First-principles data

1. pristine monoclinic ZrO2(-111), surface Zr atom (bonded to 6 O, and to Si of the adsorbate; 1.1 Å below the adsorbate-free surface's top heavy atom) beside the adsorbed product of the step SiCl3* → SiCl2* + Cl* (earlier: Si2Cl6 dissociates at its bond to SiCl3; SiCl3 = trichlorosilyl), surface coverage 0.75 nm⁻²: PBEsol ΔSCF on r2SCAN+rVV10 geometries (remark: its lab check passed, but had no case like this; its calibration, in a metal, may not carry over; the product may have lower forms; less sure for a transition metal in a compound) BE(Zr 3d5/2) relative to E_vac of the surface prior to adsorption (single-line experimental calibration) 186.01 eV